| Crystal | Space group | Case | Functional | Remark | Result |
|---|---|---|---|---|---|
| Ni2CdO4 | I41/amd, No. 141 | (211) face | r²SCAN+U+rVV10 | may be polar | surface energy 1.39 J/m² |
| rock salt MnN | Fm-3m, No. 225 | isolated P impurity | r²SCAN | - | heat of solution of P on N's site 1.90 eV; heat of solution of P on N's site at saturation 3.01 eV; change of volume by one atom of P on N's site 11.8 Å³ |